First-principles data

1. SrFe(SeO<sub>4</sub>)<sub>2</sub> (P-1, No. 2): r²SCAN+U electrons per atom (filled shells, Fe 3d) 6.1, band centre from the valence band top (filled shells, Fe 3d) -3.30 eV, electrons per atom (filled shells, Se 4p) 1.4, band centre from the valence band top (filled shells, Se 4p) -7.36 eV, electrons per atom (filled shells, O 2p) 4.9, band centre from the valence band top (filled shells, O 2p) -4.27 eV